First-principles data

[rev-vdW-DF2] monoclinic ordered Sb2Se1.5Te1.5 in C2/m, +1.5% shear strain between [010] and [100]: strain energy = 0.457 meV per atom, shear stress component = 0.329 GPa
[LDA] V2SSe2 in P-3m1: density of electronic states g(E) within roughly 0.2 eV on either side of the Fermi level = 0.804 states/eV per atom, spin polarization around the Fermi energy = 62.79 %, largest on-site spin moment = 1.757 μ_B
[PBE+D3(BJ)] trigonal ordered WSe1.25Te0.75 in P3m1, -1.2% biaxial strain in the (0001) plane: volume = 21 Å³ per atom
[PBEsol] FeNi3B4 in Cm: density of electronic states g(E) within roughly 0.2 eV on either side of the Fermi level = 0.387 states/eV per atom, spin polarization around the Fermi energy = 19.65 %, largest on-site spin moment = 0.434 μ_B
[PBEsol] BiSbSeTe2, nanosheet, -1.5% uniaxial strain along a shortest lattice vector: EA = 4.4 eV
[LAK] rhombohedral Nb2V2HfN5 in R3m (remark: doubtful: it includes the strain energy of another functional's geometry): E_form = -1.2 eV atom⁻¹
[HSE06@PBE] orthorhombic AlInCdO4 in Imma: theoretical electronic band gap = 2.9 eV
[PET-OMAD-S (machine-learned potential)] Ga4Al3P7 in R3m, R3m order with 43% unlike pairs: volume = 20 Å³ per atom
[HSE06@PBE] hexagonal Hf2N2S in P6_3/mmc, -4.5% biaxial strain in the (0001) plane: theoretical lowest direct bandgap = 3.530 eV
[GFN1-xTB (tight binding)] SnSi11 in Cm, -1.5% biaxial strain in the (001) plane: strain energy = 4.290 meV per atom, average in-plane normal stress (+ tensile, − compressive) = -2.043 GPa
[PBEsol] monoclinic Y2GeSiO7 in C2/m, -2% uniaxial strain along [100] (remark: doubtful): hole effective mass (harmonic mean over directions) = 3.211 m_0
[PET-OMAD-S (machine-learned potential)] rhombohedral B6Sb in R-3m (remark: without LO-TO splitting): highest-frequency Γ mode without LO–TO splitting = 963 cm-1